Computed values

hexagonal Hg2U (#191), (11-20) face, 10.1 Å film / MS-B86bl / work function 3.86 eV
Ag3Al5 (P4/mmm), (110) surface, 10.1 Å film / DFT (r2SCAN) / surface energy 1.03 J/m2
tetragonal InSc2Mg (#123) / hybrid DFT (HSE06) / density of states within about 0.4 eV of the Fermi level 0.579 states/eV per atom
B2 InY / hybrid DFT (HSE06) / density of states within about 0.4 eV of the Fermi level 0.442 states/eV per atom